Simulation summary

Formula; Space group; Method; Re εr at 633 nm wavelength; Imaginary part of the dielectric function at 633 nm
scandium zirconium tin carbide (Sc₂ZrSnC); P4/mmm; r2SCAN meta-GGA; 5.1; 17
rhodium zinc germanide (Rh₃Zn₂Ge); Cmmm; r2SCAN meta-GGA; 3.8; 18
yttrium platinum sulfide (Y₆PtS₅); C2/m; r2SCAN meta-GGA; -5.9; 11
TiTa2Ir9; P4/mmm; r2SCAN meta-GGA; 28; 29
ThMgPd2Ge2; P-3m1; r2SCAN meta-GGA; 4.4; 12
magnesium palladium silicide (MgPdSi); P2₁/c; r2SCAN meta-GGA; -1.8; 16
intermetallic Ni₇Ga; Fm3̄m; r2SCAN meta-GGA; -10; 18
intermetallic Ba₄Zn₃In; I4/mmm; r2SCAN meta-GGA; -7.1; 14
La2PdAu3As4; P-4m2; r2SCAN meta-GGA; 1.4; 19
Y2AgSn3; Fmmm; r2SCAN meta-GGA; -6.5; 24
ordered SrIr₂Sn₁.₅Ge₀.₅; P4̄m2; r2SCAN meta-GGA; -4.8; 15
intermetallic LaAu₂InGa; P4/nmm; r2SCAN meta-GGA; -6.1; 19
TiNb2P; Cmcm; r2SCAN meta-GGA; 5.4; 25
Li3PrBi2; P-3m1; r2SCAN meta-GGA; 8.2; 15
barium nickel copper phosphide (BaNiCuP₂); I4̄m2; r2SCAN meta-GGA; 0.98; 5.0
intermetallic ScV₆Sn₆; P6/mmm; r2SCAN meta-GGA; 1.4; 17
Sc2Ni3Zn; P63/mmc; r2SCAN meta-GGA; -13; 26
intermetallic BaPdPtGa; R3m; r2SCAN meta-GGA; -4.5; 9.5
Hf2Fe3Pt; P63/mmc; r2SCAN meta-GGA; -0.97; 24
rubidium magnesium thallium antimonide (Rb₂MgTlSb₂); Ibam; r2SCAN+rVV10; 12; 4.4
lanthanum scandium antimonide (La₃ScSb₂); Immm; r2SCAN+rVV10; 2.7; 9.7
CaRh2Zn3; P6/mmm; r2SCAN meta-GGA; -2.6; 11
Ca3Al2Si2; Immm; r2SCAN meta-GGA; 11; 16
CoZnGa4; Ibam; r2SCAN meta-GGA; 0.14; 26